Relaxed structures from a DFT study of these cases:
- a regular Si-Si bond with added 2 H near the interface of SiO2 on relaxed Si0.5Ge0.5(001)
- a regular Si-Si bond near the interface of SiO2 on relaxed Si0.5Ge0.5(001)

They can include metastable forms and reference structures, such as a clean host or a free molecule. Learned potentials proposed many of the starting structures, and made any amorphous part.

A periodic cell (Ge47H6O72Si89), relaxed in r2SCAN:
214
Lattice="11.1006 0 0 0 11.1006 0 0.0499 0.6202 30.3851" pbc="T T T"
O 10.403 5.51 0.082
O 11.01 0.422 0.317
O 3.502 11.017 0.423
Ge 6.61 1.169 0.531
Ge 1.65 7.301 0.492
H 8.472 7.982 0.531
O 5.248 9.163 0.451
Si 4.712 4.947 0.727
Si 7.42 6.95 0.7
Si 1.009 1.522 0.841
Si 9.953 10.341 0.773
Si 9.536 4.446 0.953
Si 5.812 8.287 1.734
Si 2.731 0.348 1.846
Ge 5.562 2.986 1.867
Si 2.78 5.676 1.878
Ge 0.099 8.599 1.914
Si 8.224 0.17 2.033
Ge 10.983 3.044 2.143
Si 8.295 5.687 2.391
Ge 4.193 7.153 3.195
Ge 4.153 1.609 3.305
Si 6.965 9.751 3.304
Si 1.533 9.915 3.294
Si 1.426 4.394 3.368
Ge 9.805 7.206 3.421
Ge 9.578 1.574 3.458
Si 6.906 4.214 3.49
Ge 0.032 0.137 4.698
Ge 5.548 0.098 4.662
Si 2.79 2.995 4.722
Ge 5.497 5.699 4.721
Si 2.859 8.538 4.682
Ge 0.054 5.738 4.797
Si 8.373 8.544 4.772
Si 8.303 2.962 4.888
Ge 1.43 1.57 6.102
Si 4.118 4.349 6.145
Ge 6.987 7.089 6.099
Ge 1.493 7.151 6.129
Si 4.162 9.885 6.111
Si 9.728 9.899 6.142
Ge 6.94 1.493 6.153
Si 9.714 4.359 6.166
Ge 0.031 2.978 7.518
Ge 5.548 2.967 7.513
Si 2.784 5.707 7.535
Si 8.329 5.698 7.527
Ge 0.042 8.538 7.524
Ge 5.582 8.529 7.491
Si 2.788 11.241 7.492
Si 8.352 11.233 7.527
Ge 4.133 1.554 8.904
Ge 9.713 1.554 8.903
Si 1.425 4.341 8.911
Si 6.981 4.32 8.907
Ge 4.166 7.115 8.893
Ge 9.697 7.112 8.9
Si 1.447 9.895 8.919
Si 6.984 9.883 8.899
Si 2.789 2.982 10.286
Si 8.358 2.962 10.283
Ge 5.561 5.689 10.283
Ge 11.095 5.674 10.293
Si 2.806 8.514 10.292
Si 8.322 8.524 10.277
Ge 0.032 11.251 10.312
Ge 5.579 11.252 10.291
Si 9.683 9.873 11.648
Ge 1.45 1.594 11.706
Ge 7.004 1.578 11.697
Si 4.145 4.337 11.673
Si 9.695 4.306 11.692
Ge 1.434 7.072 11.669
Ge 6.966 7.109 11.678
Si 4.173 9.879 11.668
Si 8.313 5.67 13.037
Ge 11.068 8.477 12.997
Si 2.843 11.26 13.038
Ge 0.029 3.001 13.122
Ge 5.597 3.044 13.065
Si 2.768 5.641 13.088
Ge 5.538 8.505 13.089
Si 8.365 11.236 13.065
Si 1.388 9.878 14.276
Ge 4.253 1.577 14.432
Ge 9.706 6.998 14.42
Si 7.023 9.839 14.425
Ge 9.701 1.571 14.48
Si 6.936 4.446 14.516
Ge 4.072 7.084 14.472
Si 1.449 4.315 14.576
Si 2.62 8.512 15.732
Si 8.316 3.03 15.809
Si 8.378 8.453 15.78
Ge 0.074 11.208 15.781
Ge 5.705 11.235 15.819
Si 2.817 2.858 15.905
Ge 0.049 5.736 15.976
Ge 5.51 5.833 15.969
Ge 3.742 10.245 16.873
Si 2.002 0.836 16.983
Si 10.185 9.395 16.959
Si 0.832 7.749 17.101
Si 7.125 1.556 17.155
Ge 9.812 4.15 17.335
Si 4.216 4.253 17.25
Si 6.949 7.307 17.284
H 10.802 3.079 17.815
O 8.358 0.907 18.064
O 7.625 6.187 18.247
O 6.376 8.446 18.337
H 3.932 9.861 18.334
Si 5.487 2.624 18.415
O 3.277 5.066 18.378
O 9.781 9.818 18.507
O 1.82 0.729 18.647
O 4.324 1.54 18.838
O 1.052 7.65 18.754
Si 8.795 5.447 19.076
Si 8.9 10.988 19.192
O 0.869 5.177 19.53
Si 2.882 1.536 19.568
O 2.22 2.991 19.633
Si 2.354 4.571 19.617
O 9.827 6.594 19.611
O 6.158 3.11 19.813
Si 0.326 6.674 19.823
Si 6.544 9.089 19.815
O 7.576 10.328 19.861
O 9.845 0.664 20.276
O 8.104 4.764 20.387
O 5.095 9.609 20.356
Si 6.662 4.205 20.869
O 5.548 5.377 20.934
O 7.061 7.976 20.897
O 2.959 4.987 21.049
O 3.139 1.012 21.061
O 3.874 7.406 21.116
O 0.669 7.111 21.337
Si 4.169 5.888 21.583
Si 4.297 8.894 21.58
Si 10.387 11.381 21.759
O 2.989 9.708 22.035
O 9.889 9.857 21.959
O 0.884 11.391 22.055
Si 2.484 11.238 22.238
O 6.796 3.46 22.286
Si 6.817 7.966 22.502
O 9.698 1.254 22.837
O 5.391 8.709 22.789
Si 0.514 6.877 22.922
O 6.816 6.457 23.069
O 4.164 5.769 23.2
O 11.005 5.432 23.306
O 7.979 8.71 23.303
Si 9.526 9.103 23.33
O 10.569 7.918 23.545
O 3.041 0.615 23.682
O 1.933 7.059 23.664
Si 6.481 3.037 23.806
O 5.058 2.298 23.95
O 9.616 3.485 24.109
Si 9.177 1.958 24.187
O 7.565 1.934 24.272
Si 3.17 6.307 24.361
Si 10.042 4.961 24.517
Si 7.135 5.909 24.562
O 9.656 10.065 24.582
Si 3.981 1.394 24.745
O 6.553 4.399 24.701
O 8.738 5.894 24.72
O 2.687 5.036 25.231
O 3.917 7.363 25.323
O 9.766 1.304 25.548
O 3.023 2.431 25.537
O 6.491 6.926 25.657
Si 10.169 10.868 25.841
O 4.69 11.522 25.846
O 10.825 4.958 25.923
O 0.678 10.745 25.996
Si 3.119 3.867 26.24
Si 5.153 7.549 26.348
O 4.599 4.147 26.85
O 5.248 9.105 26.779
Si 4.502 10.515 27.122
O 9.49 10.232 27.164
O 2.912 10.266 27.278
Si 1.456 10.91 27.408
Si 10.545 4.971 27.507
O 2.192 3.858 27.555
O 4.886 6.651 27.686
O 1.428 1.372 27.783
O 9.017 5.398 27.838
Si 5.1 5.096 28.046
O 10.82 3.474 28.111
O 0.487 6.043 28.149
Si 1.196 2.851 28.336
O 6.592 4.68 28.416
Si 10.158 9.713 28.545
O 0.636 10.115 28.546
O 5.004 11.123 28.551
O 10.153 8.119 28.751
Si 7.927 5.361 29.041
H 3.311 4.327 29.339
O 4.166 4.788 29.423
Si 0.119 7.046 29.382
O 7.503 6.825 29.588
H 7.371 2.255 29.651
O 9.375 10.464 29.727
O 1.655 2.92 29.884
O 8.525 4.428 30.235
Si 5.02 11.249 30.201
H 2.756 8.883 30.337

A periodic cell (Ge47H6O72Si89), relaxed in r2SCAN:
214
Lattice="11.1006 0 0 0 11.1006 0 0.0499 0.6202 30.3851" pbc="T T T"
Si 5.982 6.701 0.038
O 10.481 5.53 0.099
O 3.438 0.152 0.3
O 10.944 0.426 0.332
Ge 6.655 1.23 0.507
Ge 1.672 7.365 0.469
Si 4.594 4.799 0.583
Si 0.907 1.582 0.812
O 5.107 9.468 0.774
Si 9.923 10.334 0.821
Si 9.496 4.541 0.914
Si 2.71 0.469 1.78
H 7.412 6.702 1.767
Si 5.792 8.344 1.757
Ge 5.69 3.063 1.867
Si 2.815 5.749 1.854
Ge 0.141 8.638 1.927
Si 8.219 0.199 2.054
Ge 10.908 3.107 2.144
Si 8.354 5.773 2.449
Ge 4.196 1.668 3.246
Ge 4.225 7.165 3.236
Si 1.459 4.4 3.317
Si 7.034 9.729 3.313
Si 1.592 9.973 3.265
Ge 9.59 1.589 3.48
Si 6.984 4.262 3.536
Ge 9.896 7.243 3.458
Ge 5.57 0.109 4.615
Ge 0.075 0.16 4.689
Si 2.829 3.02 4.694
Ge 5.532 5.716 4.747
Si 2.883 8.572 4.679
Ge 0.131 5.744 4.795
Si 8.436 8.557 4.799
Si 8.339 2.968 4.923
Ge 6.955 1.493 6.149
Ge 1.469 1.598 6.088
Si 4.145 4.361 6.145
Ge 7.026 7.112 6.112
Ge 1.532 7.178 6.135
Si 4.192 9.916 6.098
Si 9.764 4.38 6.167
Si 9.776 9.93 6.151
Si 2.819 0.165 7.486
Ge 0.074 2.998 7.518
Ge 5.568 2.971 7.511
Si 2.822 5.73 7.536
Si 8.37 5.714 7.527
Ge 0.074 8.554 7.531
Ge 5.615 8.562 7.486
Si 8.383 11.253 7.528
Ge 4.159 1.567 8.91
Ge 9.748 1.574 8.899
Si 7.014 4.329 8.897
Si 1.462 4.362 8.912
Ge 4.205 7.137 8.89
Ge 9.729 7.129 8.906
Si 1.482 9.914 8.915
Si 7.018 9.901 8.902
Si 2.818 2.998 10.288
Si 8.389 2.977 10.28
Ge 0.025 5.689 10.294
Ge 5.596 5.703 10.275
Si 2.839 8.53 10.289
Si 8.35 8.537 10.28
Ge 0.062 11.265 10.308
Ge 5.609 11.266 10.293
Si 9.713 9.887 11.646
Ge 1.477 1.608 11.706
Ge 7.035 1.591 11.695
Si 9.724 4.32 11.691
Si 4.177 4.352 11.669
Ge 1.465 7.087 11.666
Ge 6.995 7.12 11.678
Si 4.203 9.89 11.667
Si 8.34 5.68 13.038
Ge 11.095 8.487 12.994
Si 2.87 11.27 13.035
Ge 0.053 3.011 13.122
Ge 5.624 3.055 13.061
Si 2.794 5.652 13.084
Ge 5.564 8.512 13.088
Si 8.392 11.245 13.064
Si 1.414 9.889 14.272
Ge 4.282 1.585 14.427
Ge 9.734 7.008 14.418
Si 7.051 9.844 14.423
Ge 9.724 1.581 14.479
Si 6.96 4.453 14.514
Ge 4.095 7.093 14.47
Si 1.475 4.324 14.574
Si 2.641 8.521 15.729
Si 8.335 3.035 15.809
Si 8.403 8.456 15.781
Ge 0.097 11.216 15.775
Ge 5.731 11.239 15.815
Si 2.843 2.861 15.899
Ge 0.069 5.741 15.975
Ge 5.527 5.834 15.964
Ge 3.766 10.252 16.866
Si 2.023 0.84 16.978
Si 10.205 9.408 16.96
Si 0.849 7.758 17.094
Si 7.144 1.56 17.158
Si 4.233 4.255 17.249
Ge 9.826 4.156 17.337
Si 6.965 7.303 17.276
H 10.818 3.084 17.811
O 8.377 0.925 18.075
O 7.62 6.173 18.243
O 6.393 8.452 18.317
H 3.956 9.869 18.327
Si 5.501 2.622 18.418
O 3.268 5.069 18.353
O 9.809 9.841 18.506
O 1.835 0.724 18.639
O 1.061 7.656 18.745
O 4.331 1.548 18.845
Si 8.795 5.446 19.078
Si 8.917 10.998 19.202
O 0.86 5.182 19.506
Si 2.884 1.541 19.569
O 2.213 2.993 19.61
Si 2.344 4.574 19.593
O 9.823 6.606 19.587
O 6.204 3.083 19.806
Si 0.323 6.681 19.807
Si 6.556 9.09 19.798
O 7.59 10.326 19.85
O 9.845 0.663 20.307
O 5.106 9.613 20.329
O 8.112 4.765 20.395
Si 6.667 4.194 20.867
O 5.542 5.355 20.877
O 7.069 7.971 20.873
O 2.95 4.993 21.021
O 3.13 1.023 21.065
O 3.89 7.401 21.066
O 0.654 7.121 21.319
Si 4.175 5.884 21.54
Si 4.303 8.888 21.545
Si 10.388 11.383 21.793
O 2.985 9.694 21.984
O 9.88 9.867 22.008
O 0.888 11.384 22.067
Si 2.489 11.221 22.232
O 6.765 3.457 22.291
Si 6.815 7.951 22.478
O 5.393 8.706 22.756
O 9.711 1.259 22.878
Si 0.489 6.853 22.898
O 6.799 6.435 23.022
O 10.927 5.42 23.234
O 4.181 5.762 23.151
O 7.978 8.674 23.294
Si 9.519 9.085 23.363
O 1.911 6.966 23.634
O 10.585 7.915 23.555
O 3.064 0.551 23.68
Si 6.453 3.032 23.816
O 5.053 2.253 23.978
Si 9.175 1.953 24.228
O 9.653 3.468 24.201
O 7.564 1.955 24.279
Si 3.178 6.259 24.323
Si 10.02 4.983 24.501
Si 7.092 5.908 24.531
O 6.496 4.406 24.694
O 8.691 5.878 24.69
O 9.609 10.005 24.651
Si 3.974 1.34 24.765
O 2.785 4.968 25.194
O 3.882 7.372 25.251
O 2.983 2.357 25.534
O 9.726 1.265 25.585
O 6.461 6.962 25.595
O 10.834 5.106 25.883
Si 10.121 10.834 25.896
O 4.67 11.465 25.878
O 0.627 10.696 26.062
Si 3.114 3.794 26.242
Si 5.096 7.502 26.31
O 5.149 9.04 26.826
O 4.579 3.958 26.914
O 9.428 10.246 27.238
Si 4.463 10.479 27.17
O 2.865 10.323 27.378
O 2.089 3.876 27.462
Si 10.551 5.07 27.467
Si 1.395 10.943 27.472
O 4.824 6.503 27.555
O 1.312 1.411 27.79
O 9.039 5.556 27.819
O 10.746 3.557 28.051
Si 5.068 4.98 28.063
O 0.52 6.099 28.133
Si 1.12 2.916 28.305
O 6.638 4.67 28.299
Si 10.105 9.713 28.607
O 0.571 10.163 28.627
O 5.03 11.059 28.596
O 10.139 8.117 28.78
Si 7.906 5.41 28.966
Si 0.149 7.076 29.375
H 5.235 8.069 29.419
O 4.268 4.795 29.464
O 7.397 6.83 29.593
H 7.478 2.302 29.66
O 9.293 10.364 29.836
O 1.498 2.977 29.865
O 8.524 4.513 30.182
Si 4.98 11.388 30.214
H 2.773 8.964 30.333

A periodic cell (Ge47H6O72Si89, charge +2), relaxed in r2SCAN:
214
Lattice="11.1006 0 0 0 11.1006 0 0.0499 0.6202 30.3851" pbc="T T T"
O 10.415 5.47 0.051
O 10.997 0.42 0.266
O 5.365 9.194 0.394
O 3.528 10.98 0.427
Ge 6.651 1.153 0.499
Ge 1.658 7.353 0.453
Si 0.997 1.508 0.823
Si 4.704 4.797 0.813
Si 6.611 6.357 0.832
Si 9.956 10.346 0.775
Si 9.555 4.417 0.947
Si 5.838 8.375 1.735
Si 2.727 0.329 1.829
Ge 5.656 2.906 1.928
Si 2.821 5.781 1.881
Ge 0.104 8.615 1.907
Si 8.259 0.198 2.036
Ge 11.001 3.034 2.156
Si 8.23 5.655 2.336
Ge 4.256 7.188 3.231
Ge 4.129 1.594 3.303
Si 1.472 4.396 3.334
Ge 9.753 7.213 3.35
Si 7.009 9.78 3.304
Si 1.548 9.909 3.297
Ge 9.608 1.572 3.487
Si 6.945 4.18 3.56
Ge 0.056 0.125 4.711
Ge 5.552 0.102 4.655
Si 2.803 3.004 4.725
Ge 0.046 5.743 4.727
Si 2.864 8.548 4.704
Ge 5.525 5.684 4.758
Si 8.379 8.54 4.771
Si 8.338 2.931 4.938
Ge 1.441 1.577 6.104
Ge 1.475 7.144 6.106
Ge 7.005 7.098 6.116
Si 4.176 9.893 6.117
Si 9.739 9.894 6.142
Ge 6.941 1.477 6.172
Si 4.122 4.344 6.158
Si 9.745 4.366 6.161
Ge 0.045 2.983 7.524
Ge 5.554 2.963 7.524
Si 2.773 5.707 7.524
Si 8.356 5.701 7.526
Ge 0.048 8.536 7.527
Ge 5.59 8.536 7.501
Si 8.359 11.22 7.534
Si 2.801 11.251 7.495
Ge 4.142 1.553 8.916
Ge 9.719 1.554 8.899
Si 1.435 4.343 8.918
Si 6.997 4.323 8.901
Ge 4.161 7.116 8.884
Ge 9.711 7.112 8.91
Si 1.457 9.899 8.913
Si 6.994 9.88 8.911
Si 2.797 2.984 10.29
Si 8.366 2.963 10.28
Ge 5.567 5.692 10.272
Ge 11.107 5.674 10.299
Si 2.811 8.518 10.289
Si 8.332 8.522 10.283
Ge 0.041 11.255 10.308
Ge 5.59 11.253 10.299
Si 9.692 9.877 11.646
Ge 1.455 1.597 11.706
Ge 7.013 1.584 11.699
Si 4.156 4.34 11.669
Si 9.702 4.306 11.691
Ge 1.443 7.078 11.67
Ge 6.969 7.111 11.676
Si 4.178 9.879 11.667
Si 8.317 5.671 13.032
Ge 11.073 8.48 12.996
Si 2.85 11.263 13.034
Ge 0.034 3.003 13.122
Ge 5.604 3.049 13.064
Si 2.778 5.645 13.082
Ge 5.544 8.507 13.088
Si 8.374 11.241 13.062
Si 1.393 9.883 14.271
Ge 4.259 1.581 14.427
Ge 9.708 7.001 14.415
Si 7.03 9.845 14.419
Ge 9.706 1.575 14.48
Si 6.943 4.45 14.514
Ge 4.079 7.085 14.469
Si 1.456 4.32 14.57
Si 2.628 8.518 15.723
Si 8.323 3.038 15.806
Si 8.382 8.458 15.773
Ge 0.078 11.211 15.774
Ge 5.712 11.241 15.813
Si 2.823 2.862 15.897
Ge 0.053 5.74 15.968
Ge 5.517 5.834 15.964
Ge 3.749 10.249 16.863
Si 2.006 0.839 16.971
Si 10.188 9.401 16.955
Si 0.837 7.757 17.087
Si 7.131 1.563 17.152
Si 4.223 4.255 17.245
Ge 9.82 4.156 17.332
Si 6.95 7.312 17.276
H 10.811 3.083 17.804
O 8.365 0.913 18.052
O 7.633 6.197 18.238
O 6.365 8.45 18.322
H 3.939 9.865 18.323
Si 5.49 2.626 18.413
O 3.284 5.071 18.368
O 9.782 9.824 18.501
O 1.821 0.729 18.632
O 1.059 7.655 18.736
O 4.326 1.539 18.826
Si 8.8 5.457 19.071
Si 8.894 10.991 19.184
O 0.873 5.181 19.511
Si 2.882 1.538 19.553
O 2.221 2.992 19.614
Si 2.355 4.572 19.602
O 9.833 6.601 19.609
O 6.149 3.114 19.816
Si 0.335 6.679 19.803
Si 6.533 9.096 19.798
O 7.564 10.334 19.843
O 9.826 0.662 20.284
O 5.084 9.611 20.348
O 8.103 4.772 20.378
Si 6.66 4.218 20.857
O 5.549 5.393 20.926
O 7.056 7.985 20.882
O 3.135 1.014 21.048
O 2.958 4.983 21.04
O 3.855 7.412 21.114
O 0.696 7.116 21.316
Si 4.162 5.893 21.564
Si 4.286 8.9 21.571
Si 10.376 11.372 21.757
O 2.984 9.717 22.043
O 9.905 9.841 21.963
O 0.871 11.407 22.05
Si 2.47 11.247 22.22
O 6.795 3.486 22.287
Si 6.812 7.978 22.482
O 5.381 8.706 22.782
O 9.67 1.214 22.86
Si 0.509 6.853 22.887
O 6.827 6.466 23.053
O 11.001 5.394 23.238
O 4.159 5.771 23.189
O 7.964 8.726 23.297
Si 9.523 9.075 23.317
O 10.532 7.858 23.517
O 3.009 0.642 23.672
O 1.904 7.036 23.681
Si 6.465 3.058 23.797
O 5.038 2.323 23.954
Si 9.155 1.933 24.198
O 9.662 3.441 24.16
O 7.545 1.96 24.282
Si 3.171 6.311 24.345
Si 10.061 4.943 24.466
Si 7.145 5.911 24.533
O 9.681 9.988 24.607
Si 3.96 1.405 24.722
O 6.53 4.418 24.705
O 8.747 5.854 24.711
O 2.727 5.053 25.265
O 3.924 7.373 25.309
O 9.702 1.253 25.571
O 3.023 2.434 25.565
O 6.519 6.941 25.646
O 4.652 11.519 25.827
O 10.894 5.006 25.86
Si 10.14 10.831 25.851
O 0.647 10.742 26.044
Si 3.146 3.869 26.247
Si 5.174 7.582 26.298
O 5.249 9.125 26.77
O 4.631 4.145 26.881
Si 4.481 10.526 27.101
O 9.452 10.191 27.186
O 2.897 10.259 27.327
Si 10.633 5.001 27.43
Si 1.433 10.891 27.445
O 2.254 3.862 27.596
O 4.942 6.694 27.673
O 9.079 5.411 27.772
O 1.411 1.35 27.851
Si 5.141 5.145 28.004
O 10.874 3.523 28.079
O 0.504 6.121 28.104
Si 1.23 2.856 28.345
O 6.615 4.724 28.454
O 5.008 11.152 28.522
Si 10.109 9.7 28.568
O 0.595 10.054 28.565
O 10.021 8.089 28.86
Si 8.033 5.253 28.96
H 3.375 4.503 29.377
Si 0.122 7.051 29.383
H 8.366 7.478 29.417
O 4.262 4.907 29.467
H 7.401 2.275 29.628
O 7.626 6.831 29.563
O 9.313 10.399 29.78
O 1.654 2.947 29.902
O 8.572 4.382 30.192
Si 5.039 11.272 30.16
H 2.748 8.923 30.253

A periodic cell (Ge47H6O72Si89, charge +2), relaxed in r2SCAN:
214
Lattice="11.1006 0 0 0 11.1006 0 0.0499 0.6202 30.3851" pbc="T T T"
O 10.419 5.476 0.055
O 5.483 9.13 0.242
O 10.996 0.37 0.289
Ge 6.676 1.204 0.521
Ge 1.657 7.33 0.465
O 3.613 10.842 0.55
Si 4.661 4.758 0.688
Si 1.013 1.462 0.794
Si 9.95 10.307 0.785
Si 9.556 4.402 0.917
Si 6.612 6.277 0.853
Si 5.88 8.277 1.84
Si 2.725 0.304 1.871
Ge 5.621 2.94 1.925
Si 2.841 5.756 1.864
Ge 0.104 8.59 1.917
Si 8.266 0.191 2.037
Ge 11.017 3.014 2.117
Si 8.253 5.63 2.349
Ge 4.125 1.603 3.311
Si 1.466 4.393 3.318
Ge 4.209 7.169 3.253
Si 6.996 9.806 3.31
Si 1.527 9.898 3.318
Ge 9.753 7.201 3.361
Ge 9.614 1.584 3.478
Si 6.939 4.168 3.558
Ge 0.043 0.127 4.717
Ge 5.533 0.111 4.671
Si 2.789 3.008 4.724
Ge 0.046 5.73 4.73
Si 2.853 8.551 4.725
Ge 5.529 5.677 4.765
Si 8.369 8.532 4.77
Si 8.335 2.928 4.938
Ge 1.433 1.578 6.108
Ge 1.466 7.135 6.114
Ge 6.996 7.099 6.123
Si 4.168 9.893 6.131
Si 9.725 9.895 6.144
Ge 6.942 1.476 6.178
Si 4.111 4.343 6.16
Si 9.74 4.363 6.165
Si 2.792 0.155 7.503
Ge 0.039 2.982 7.53
Ge 5.549 2.965 7.525
Si 2.769 5.705 7.533
Si 8.353 5.7 7.53
Ge 0.037 8.533 7.527
Ge 5.583 8.535 7.511
Si 8.353 11.218 7.543
Ge 4.136 1.556 8.92
Ge 9.713 1.553 8.905
Si 1.429 4.341 8.924
Si 6.991 4.325 8.904
Ge 4.155 7.114 8.892
Ge 9.704 7.113 8.916
Si 1.447 9.899 8.915
Si 6.987 9.879 8.919
Si 2.792 2.986 10.297
Si 8.36 2.964 10.284
Ge 5.564 5.693 10.278
Ge 11.101 5.675 10.304
Si 2.803 8.519 10.292
Si 8.326 8.522 10.29
Ge 0.035 11.255 10.313
Ge 5.584 11.256 10.304
Ge 1.45 1.598 11.711
Ge 7.007 1.587 11.703
Si 4.152 4.341 11.675
Si 9.696 4.308 11.695
Ge 1.437 7.08 11.674
Ge 6.964 7.112 11.683
Si 4.171 9.881 11.67
Si 9.687 9.879 11.652
Si 8.313 5.672 13.038
Ge 11.069 8.482 13
Si 2.845 11.266 13.04
Ge 0.029 3.005 13.126
Ge 5.6 3.051 13.069
Si 2.773 5.648 13.085
Ge 5.538 8.511 13.091
Si 8.37 11.245 13.065
Si 1.389 9.886 14.275
Ge 4.255 1.583 14.432
Ge 9.706 7.002 14.419
Si 7.025 9.85 14.421
Ge 9.701 1.578 14.484
Si 6.938 4.452 14.52
Ge 4.073 7.089 14.472
Si 1.453 4.323 14.574
Si 2.624 8.522 15.727
Si 8.321 3.041 15.811
Si 8.38 8.463 15.771
Ge 0.075 11.214 15.777
Ge 5.708 11.245 15.818
Si 2.82 2.867 15.902
Ge 0.052 5.743 15.972
Ge 5.51 5.838 15.967
Ge 3.745 10.254 16.867
Si 2.002 0.843 16.974
Si 10.185 9.404 16.957
Si 0.835 7.76 17.093
Si 7.127 1.567 17.157
Ge 9.819 4.16 17.336
Si 4.216 4.262 17.252
Si 6.946 7.319 17.271
H 10.81 3.088 17.807
O 8.359 0.913 18.056
O 7.631 6.202 18.227
O 6.361 8.459 18.311
H 3.935 9.87 18.327
Si 5.487 2.634 18.419
O 3.273 5.076 18.371
O 9.781 9.828 18.501
O 1.817 0.734 18.634
O 1.058 7.662 18.741
O 4.319 1.55 18.823
Si 8.799 5.469 19.067
Si 8.892 10.992 19.189
O 0.867 5.193 19.526
Si 2.877 1.547 19.555
O 2.209 2.998 19.613
Si 2.348 4.578 19.611
O 9.829 6.616 19.599
O 6.152 3.117 19.819
Si 0.329 6.692 19.814
Si 6.529 9.095 19.794
O 7.566 10.328 19.846
O 9.825 0.665 20.284
O 5.084 9.616 20.342
O 8.102 4.783 20.37
Si 6.662 4.225 20.858
O 5.545 5.394 20.921
O 7.045 7.968 20.863
O 3.137 1.021 21.047
O 2.957 4.983 21.046
O 3.846 7.415 21.084
O 0.675 7.138 21.326
Si 4.16 5.903 21.559
Si 4.282 8.897 21.56
Si 10.379 11.378 21.759
O 2.988 9.723 22.039
O 9.905 9.849 21.969
O 0.875 11.409 22.041
Si 2.473 11.252 22.219
O 6.82 3.494 22.283
Si 6.806 7.955 22.466
O 5.375 8.682 22.767
O 9.68 1.221 22.862
Si 0.51 6.883 22.903
O 6.84 6.448 23.042
O 4.169 5.809 23.181
O 11.004 5.425 23.257
O 7.959 8.711 23.267
Si 9.508 9.084 23.319
O 10.545 7.895 23.546
O 3.007 0.651 23.67
O 1.917 7.071 23.671
Si 6.479 3.062 23.791
O 5.06 2.307 23.91
O 9.678 3.451 24.143
Si 9.17 1.944 24.199
O 7.561 1.97 24.288
Si 3.174 6.331 24.342
Si 10.065 4.952 24.479
Si 7.142 5.911 24.536
O 9.598 10.005 24.612
Si 3.971 1.427 24.702
O 6.523 4.418 24.703
O 8.744 5.853 24.723
O 2.717 5.06 25.224
O 3.92 7.384 25.325
O 9.723 1.265 25.572
O 3.068 2.462 25.552
O 6.515 6.961 25.625
Si 10.115 10.828 25.846
O 4.664 11.527 25.804
O 10.892 4.989 25.873
O 0.623 10.68 26.015
Si 3.133 3.903 26.246
Si 5.175 7.575 26.312
O 5.246 9.136 26.785
O 4.578 4.215 26.922
Si 4.464 10.535 27.061
O 9.435 10.205 27.197
O 2.885 10.284 27.307
Si 10.643 5.003 27.445
Si 1.405 10.891 27.409
O 2.139 3.866 27.502
O 4.973 6.736 27.702
O 1.343 1.352 27.776
O 9.101 5.458 27.779
O 10.834 3.537 28.139
Si 5.09 5.17 28.102
O 0.518 6.133 28.099
Si 1.205 2.855 28.317
O 6.634 4.737 28.362
O 4.988 11.149 28.515
Si 10.106 9.697 28.566
O 0.591 10.058 28.554
Si 8.017 5.258 28.924
O 10.026 8.089 28.865
Si 0.128 7.047 29.377
O 4.325 4.985 29.519
H 8.389 7.463 29.457
H 7.391 2.27 29.612
O 7.626 6.838 29.58
O 9.3 10.376 29.789
O 1.661 2.845 29.864
H 5.514 9.113 29.896
Si 5.057 11.373 30.126
O 8.553 4.393 30.172
H 2.735 8.926 30.277
